First-principles data

With r²SCAN+rVV10, we obtain for In3Y7N2 in Cmmm, no. 65 a magnetic moment of 0.00 μB/atom.

With r²SCAN+rVV10, we obtain for Sc9Sb5O5 in P4/n, no. 85 a magnetic moment of 0.00 μB/atom.

Calculations on WZn8Te7O32 in C2, no. 5 with r²SCANh yield a magnetic moment of 0.00 μB/atom.

With r²SCAN, we obtain for Heusler SnAg2Li in Fm-3m, no. 225 a magnetic moment of 0.00 μB/atom.

Calculations on CoPb15Te24 in P1, no. 1 with r²SCAN+rVV10 yield a magnetic moment of 0.00 μB/atom.

With r²SCAN, we obtain for AlGa2AsTe3 in P1, no. 1 a magnetic moment of 0.00 μB/atom.

With r²SCAN+rVV10, we obtain for Sc2La2Ge2O in I4/mmm, no. 139 a magnetic moment of 0.23 μB/atom.

Calculations on Pt3DySi2 in C2/m, no. 12 with r²SCAN (remark: 4f moments left out) yield a magnetic moment of 0.00 μB/atom.

With r²SCAN, we obtain for CoBa3O5 in Pnma, no. 62 a magnetic moment of 0.00 μB/atom.

With optB86b-vdW, we obtain for AgTe5 in Cmcm, no. 63 a magnetic moment of 0.00 μB/atom.

With r²SCAN, we obtain for Bi7Al8MoB16O48 in C2, no. 5 (remark: the magnetic order is undecided) a magnetic moment of 0.04 μB/atom.

Calculations on MnLaCsSe3 in Cmcm, no. 63 with r²SCAN yield a magnetic moment of 0.00 μB/atom.